{"compound": "In₂AuBaGe (100) surface", "space_group": "I4mm, #107", "system": "9.3 Å thick film", "method": "optB88-vdW", "density of states N(E) averaged over approximately E_F ± 0.2 eV [states/eV per atom]": 0.665}
{"compound": "Al₂NiLu (001) surface", "space_group": "Cmcm, #63", "system": "6.8 Å thick film", "method": "PBEsol", "surface formation energy [J/m²]": 2.0}
{"compound": "La₂O₃ (0001) surface", "space_group": "R3̄c, #167", "system": "7.7 Å thick film", "method": "PBEsol", "theoretical lowest direct band-gap energy E_dir [eV]": 2.465, "lab value": "La2O3 (C-form, Ia-3): optical gap = 5.6 eV (film, onset of strong absorption, UV absorption edge)"}
{"compound": "In₃Cu₈Mg", "space_group": "Cm, #8", "method": "r2SCAN", "density of states N(E) averaged over approximately E_F ± 0.4 eV [states/eV per atom]": 0.339}
{"compound": "Ga₄CaO₇", "space_group": "C2/c, #15", "system": "vanadium substituting for Ga (site 2 of 2), 1-in-8 replacement", "method": "PBEsol", "net spin magnetisation per cell [μB]": 1.944, "maximum local spin moment [μB]": 1.381}
{"compound": "HfZr2S3Te3", "space_group": "P1", "method": "r²SCAN+D3(BJ)", "theoretical energy gap [eV]": 0.0}
{"compound": "AlFe₃Y₂ (101̄0) surface", "space_group": "P6₃/mmc, #194", "system": "13.4 Å thick film", "method": "vdW-DF2", "workfunction [eV]": 3.4}
{"compound": "Mn₄CrNb₅ (101) surface", "space_group": "P4/mmm, #123", "system": "11.9 Å thick film", "method": "HSEsol", "net magnetic moment μ [Bohr magnetons per atom]": 0.5}
{"compound": "Mo₆V (0001) surface", "space_group": "R3̄m, #166", "system": "18.8 Å thick film", "method": "SCAN+rVV10", "workfunction [eV]": 4.1}
{"compound": "Al₂InMgSr", "space_group": "Imm2, #44", "system": "Ba substituting for Sr (Ba_Sr), 1-in-9 replacement", "method": "r2SCAN", "density of states N(E) averaged over approximately E_F ± 0.4 eV [states/eV per atom]": 0.273}
{"compound": "SnCs₂BrI₃", "space_group": "Immm, #71", "method": "AM05", "directional harmonic mean hole mass ⟨1/m_h*⟩⁻¹ [m0]": 0.157}
{"compound": "FeRuMg₂O₆", "space_group": "R3, #146", "system": "neutral Li interstitial (Liᵢ), 40-atom supercell", "method": "AM05+U", "remark": "doubtful: the moment doesn't fit the electron count, so bands are partly filled on this k-mesh", "net spin magnetisation per cell [μB]": 25.24, "maximum local spin moment [μB]": 4.229}
{"compound": "Au₂YSi₂", "space_group": "I4/mmm, #139", "system": "Sb substituting for Si (Sb_Si), 1-in-10 replacement", "method": "r2SCAN", "density of states N(E) averaged over approximately E_F ± 0.4 eV [states/eV per atom]": 0.215}
{"compound": "cubic Rb3Bi", "space_group": "Fm-3m", "system": "(110) surface, 9.5 Å film", "method": "HISS+SOC", "theoretical energy gap [eV]": 0.0}
{"compound": "Cu₄Pt₃", "space_group": "R3, #146", "method": "PBEsol", "a [angstrom]": 6.988, "lattice constant c [angstrom]": 6.520, "theoretical density [g/cm3]": 15.17, "avg. NN distance r_NN [angstrom]": 2.601, "average distance between Pt and its 12 nearest neighbours [angstrom]": 2.655}
{"compound": "AlGa₅Mg₆ (001) surface", "space_group": "Immm, #71", "system": "12.8 Å thick film", "method": "r2SCAN", "surface formation energy [J/m²]": 0.7}
{"compound": "SnTiHf₂S₈", "space_group": "P3m1, #156", "method": "M08-HX", "theoretical width of the largest electronic gap close to E_F [eV]": 3.906, "theoretical energy gap between occupied and unoccupied states [eV]": 3.906}
{"compound": "MgCdS2", "space_group": "Cm", "method": "vdW-DF-cx", "directional harmonic mean hole mass ⟨1/m_h*⟩⁻¹ [m0]": 0.548}
{"compound": "Y2CrFe3Co2C2", "space_group": "Fmmm", "method": "PET-OMat-S (machine-learned potential)", "compression modulus [GPa]": 150}
{"compound": "AlB₃P₃As", "space_group": "Pm, #6", "system": "Te substituting for As (Te_As), 1-in-8 replacement", "method": "HSE06", "theoretical width of the largest electronic gap close to E_F [eV]": 0.821, "theoretical energy gap between occupied and unoccupied states [eV]": 0.000}
{"compound": "ordered Ge₀.₄Si₀.₆ (100) surface", "space_group": "C2/c, #15", "system": "hydrogen-terminated film, 8.7 Å thick", "method": "N12-SX", "VBM depth below vacuum [eV]": 5.3}
{"compound": "BiHgAs (112̄0) surface", "space_group": "P3m1, #156", "system": "10.2 Å thick film", "method": "MS-B86bl", "remark": "doubtful: it includes the strain energy of another functional's geometry", "surface formation energy [J/m²]": 0.2}
{"compound": "In₂S₅", "space_group": "Cc, #9", "method": "HISS", "theoretical width of the largest electronic gap close to E_F [eV]": 2.284, "theoretical energy gap between occupied and unoccupied states [eV]": 2.284}
{"compound": "BaZn2Al", "space_group": "R-3m", "system": "(11-20) surface, 4.4 Å film", "method": "r2SCAN", "density of states N(E) averaged over approximately E_F ± 0.2 eV [states/eV per atom]": 0.472}
{"compound": "Ag2Sb2SeS5", "space_group": "Cm", "method": "r2SCAN", "theoretical density [g/cm3]": 4.645, "avg. NN distance r_NN [angstrom]": 2.485, "a [angstrom]": 14.55, "cell parameter along the b axis [angstrom]": 3.805, "lattice constant c [angstrom]": 9.563, "interaxial angle β in the conventional cell [degrees]": 109.4}
{"compound": "EuI₂ (001) surface", "space_group": "Pnma, #62", "system": "8.2 Å thick film", "method": "r2SCAN", "net magnetic moment μ [Bohr magnetons per atom]": 2.3}
{"compound": "Al₃CuNi (112̄0) surface", "space_group": "R3m, #160", "system": "8.3 Å thick film", "method": "LDA", "workfunction [eV]": 4.5}
{"compound": "L12 InPt₃ (111) surface", "system": "9.2 Å thick film", "method": "TM", "remark": "doubtful: it includes the strain energy of another functional's geometry", "surface formation energy [J/m²]": 1.8}
{"compound": "MgZnC2N4", "space_group": "I212121", "method": "PBEsol", "theoretical energy gap [eV]": 3.7}
{"compound": "CuIr₂Ta", "space_group": "I4/mmm, #139", "method": "PBEsol", "Debye temperature from elastic constants [K]": 346.6}
{"compound": "Ge₂Si₇C", "space_group": "Imm2, #44", "system": "Sn substituting for Ge (Sn_Ge) (next to 2 C and 2 Si), dopant: Sn, 10%", "method": "r2SCAN", "a [angstrom]": 3.727, "cell parameter along the b axis [angstrom]": 3.766, "lattice constant c [angstrom]": 26.60, "mean dopant–neighbour distance over the 4 closest atoms [angstrom]": 2.421, "ΔV/V (per-atom volumes) [%]": 0.906}
{"compound": "LiCaAs", "space_group": "Pnma", "system": "(001) surface, 15.7 Å film", "method": "PBEsol", "surface formation energy [J/m²]": 0.9}